At the AM05 level, PtPdGeSi (#11) shows a formation energy of -0.58 eV/atom.